DD-r2SCAN + one-dimensional multiphonon theory with HSE06 coupling predicts that a C_{Ge}-Bi_{Ge} pair in germanium (Ge) (net spin 1 μB at charge 0 and 0 μB at charge -1) (remark: from an extrapolated curve; such values missed their lab check badly, and real capture can be far faster) has an electron capture cross section by direct multiphonon emission at room temperature for the defect in charge state 0 of 4.9e-14 cm².
optB86b-vdW on r2SCAN geometries predicts that tin diffusion via vacancies in Al3Ru2 [I4/mmm] (starting from Sn on Ru's site and a vacancy of Ru, whose lowest pair has Sn moved to Al's site) (remark: the same calculation in r2SCAN missed its lab check; an upper bound) has an activation energy of diffusion at a fixed vacancy concentration of 2.88 eV.
LAK on r2SCAN geometries gives InAlP2 in the P-4m2 structure with 3.12% substitution of In by Mg (3.4×10²⁰ cm⁻³) (ordered alloy, periodic array of neutral dopants, at the undoped r2SCAN lattice, no spin-orbit coupling) (remark: not checked against measurements) a ratio of doped to pristine band group velocity at the Fermi level, with supercell folding corrected for of 0.96, a fraction of spectral weight remaining in the unfolded band at the Fermi surface (FS) of 89 %, a Mg character of the band at the Fermi surface of 0.6 % and a site-projected band weight at the Fermi surface (replaced atom, before doping) of 0.5 %.
rev-vdW-DF2 gives cyclo[C(CHCH3)CHCHCHCH] adsorbed on Co/Si-terminated CoSi2(110) a d_min(C–Co), adsorbate C to surface Co of 2.17 Å, a d_min(C–Si), adsorbate C to surface Si of 1.95 Å and a maximum C-C bond length within the adsorbate of 1.59 Å.